Simulation summary

## Cs2 Na2 Po1 Te1 (Imma, #74)
optB86b-vdW results
average electron effective mass: 0.20 mₑ

## F6 Fe1 Fr1 (R-3m, #166)
HSE03 results
average electron effective mass: 2.80 mₑ